Simulation summary

In2AsSb (Pm), neutral vacancy on the In sublattice (site 3 of 6), 24-site supercell, all Δμ = 0 relative to the elemental phases
functional: HSE06
remark: doubtful: it includes the strain energy of another functional's geometry
formation energy: 3.02 eV

mitrofanovite Pt3Te4 (R-3m)
functional: optB88-vdW
density of states within about 0.4 eV of the Fermi level: 0.343 states/eV per atom

Sr4SbP2 (I-42d), Ge substituting for Sb, on 1 of 4 sublattice sites
functional: PBEsol
density of states within about 0.4 eV of the Fermi level: 0.704 states/eV per atom

RuMg2H6 (Fm-3m), (111) slab, 15.2 Å thick
functional: SCAN
ionization potential: 5.58 eV

Al4Ni3Ru2Ti, (110) surface slab, thickness ~8 Å, Pt replacing the outermost Al atoms
functional: HSE06
calculated band gap: 0.00 eV

PtFe3Mn (Fmm2)
functional: PBEsol
remark: doubtful: the cells may differ in a second way, such as a distortion that only some of them made, so their differences needn't come from the stated change
density: 11.36 g/cm³
mean distance to the nearest neighbour: 2.478 Å
mean distance from Pt to its 14 nearest neighbours: 2.749 Å

IrPd3Ca6Sr4 (P1)
functional: SOGGA11
remark: doubtful: it includes the strain energy of another functional's geometry
formation energy: -0.30 eV per atom

Zn3AuPd2 (P4/mmm)
functional: HSE06
bulk modulus: 136 GPa